Crystal  Case  Method  Remark  Result
amorphous SiO2 with 4.1 OH per nm²  reaction [C4H7O2]* + Mo(CO)6 → [C4H7O2]Mo(CO)5* + CO at a full inhibitor layer of butanoic acid (bound by nPrCOOH + OH* → C4H7O2* + H2O; 3.4 per nm²), less one molecule per cell,, 1.45 nm² cell, gas at 10 Pa  transition-state theory on r²SCAN+rVV10  not checked against measurements; a higher saddle may lie on the way; an unconfirmed saddle; one patch of a glass that a learned potential made; the slab has a lower form; with estimated vibrations  Arrhenius parameter Ea for the rate constant from the adsorbed state at 250 °C 1.25 eV; log10(A / s⁻¹) for the reaction from the adsorbed state at 250 °C 13.1; log10(k/s⁻¹) from the adsorbed state at 250 °C 1.0; log kb (base 10, backward reaction, s⁻¹) at 250 °C 10.5; lg of the reactive collision probability at the surface at 250 °C -9.7
amorphous InGaZnO4 of low density (4.75 g/cm³)  O atom (bonded to 1 In and 2 Ga; 2.28 Å from the defect) at an O vacancy holding one H (charge +1; as H on metal; the missing O was bonded to 2 In and 1 Ga; nearest metals Ga at 1.8 Å, In at 2.3 Å, In at 2.4 Å, Ga at 3.3 Å and Zn at 3.4 Å)  LAK on r²SCAN geometries  such values missed their lab check; a learned potential made the glass  ¹⁷O quadrupolar coupling constant C_Q 6.04 MHz